[r²SCAN] VSe (vanadium(II) selenide) (space group No. 194), biaxial ε_∥ = +2.4%, (101̄0) plane (remark: not the ground state): calculated E_gap = 0.20 eV
[LDA] Pb₇STe₆ (space group No. 166), under 2 GPa pressure: calculated E_gap = 0.58 eV
[LC-ωPBE] Ag₂InBiI₆ (space group No. 146): calculated E_gap = 7.15 eV
[B3LYP] Sc₂InGaO₆ (space group No. 146), 33% unlike-species pairs, R3 ordering: calculated E_gap = 5.00 eV
[HSE06] UAuCu4 (space group F-43m), +2.4% uniaxial strain along [001] (remark: not the ground state): calculated E_gap = 0.00 eV; vs measured: unstrained UAuCu4 (AuBe5 type, F-43m): band gap 0 eV (a metal, no gap)
[GW (G0W0 from r2SCAN)] SnSb₂Te₄ (space group No. 166), +1.5% strain along [11̄00], no Poisson relaxation: calculated E_gap = 0.44 eV
[PBEsol] MgSc₂Fe (space group No. 123), biaxial ε_∥ = +2%, (001) plane: calculated E_gap = 0.00 eV
[r²SCAN] Os₂CoGe (space group No. 216): calculated E_gap = 0.00 eV
[mBEEF] TaAu (space group No. 123): calculated E_gap = 0.00 eV
[HSE06] Li₂Ge₂Se₃ (space group No. 12): calculated E_gap = 1.25 eV
[PBEsol] MgBe₃Po₄ (space group No. 215): calculated E_gap = 1.30 eV
[r2SCAN+SOC] MoCu₂Al (space group No. 123): calculated E_gap = 0.00 eV